Calculated properties

| crystal | space group | system | functional | remark | magnetization M [μ_B/atom] |
|---|---|---|---|---|---|
| monoclinic Co3CuNi | Cm | - | DFT-r2SCAN | - | 1.25 |
| (0 1 0) monoclinic Rb4IrO4 surface | C2/m | 12.9 Å thick film | DFT-HSE06 | doubtful: two programs disagree under PBEsol | 0.33 |
| (10-11) rhombohedral Mn3Sn2 surface | R-3m | 8.9 Å thick film | DFT-r2SCAN | not the ground state | 2.26 |
| rhombohedral Ag2RuBr6 | R-3 | - | r2SCAN+D3(BJ) | - | 0.22 |